{"formula": "the reaction H2O2* → 2 OH* on Mo(110) precovered with 4.5 N(CH3)2 per nm²", "case": "1.12 nm² cell", "xc": "harmonic transition-state theory on r2SCAN+rVV10//rev-vdW-DF2", "remark": "the same calculation in rev-vdW-DF2 missed its lab check on clean surfaces' barriers; the layer rearranges into a higher form than its reference, and a lower one may exist; any barrier to entering the layer is left out; only an estimate, as no saddle converged", "log10 of the reactive sticking coefficient at 300 °C, neglecting site blocking by the layer": 0.0}
{"formula": "reaction Ru(cymene)(tmm)* → Ru(CH2C(CH)CH2)(cymene)* + H* on Ru(0001) precovered with 7.5 NH per nm²", "case": "1.59 nm² cell, cymene: p-cymene, tmm: trimethylenemethane", "xc": "harmonic transition-state theory on rev-vdW-DF2", "remark": "this method missed its lab check on clean surfaces' barriers; the layer has a lower arrangement that the search missed; any barrier to entering the layer is left out; may be too fast, as any rise to the separated fragments isn't counted", "log10 of the reactive sticking coefficient at 300 °C, neglecting site blocking by the layer": -3.9}
{"formula": "Rh(acac)3(ads) → Rh(CH3C(O)CHC(CH2)O)(acac)2(ads) + H(ads) on Al-precovered Rh(111) (11.4 Al/nm²)", "case": "1.57 nm² cell, acac: acetylacetonate", "xc": "harmonic transition-state theory on r2SCAN+rVV10//rev-vdW-DF2", "remark": "the same calculation in rev-vdW-DF2 missed its lab check on clean surfaces' barriers; the layer has a lower arrangement that the search missed; the surface itself rearranges; the search may have missed a lower arrangement of the layer; the slab's lower magnetic state isn't used; may be too fast, as any rise to the separated fragments isn't counted", "log₁₀ of the surface reaction probability per collision from the gas phase at 300 °C": 0.0}
{"formula": "surface reaction Ir(acac)(CO)2* → Ir(CH3C(O)CC(CH3)O)(CO)2* + H* on the Ir(211) surface carrying 7.7 preadsorbed NH per square nanometre", "case": "1.82 nm² cell, acac: acetylacetonate", "xc": "harmonic transition-state theory on r2SCAN+rVV10//rev-vdW-DF2", "remark": "the same calculation in rev-vdW-DF2 missed its lab check on clean surfaces' barriers; the barrier may be far too high, as the path may not begin at the reactant's lowest pose; may be too fast, as any rise to the separated fragments isn't counted", "log10 of the reactive sticking coefficient at 300 °C, neglecting site blocking by the layer": 0.0}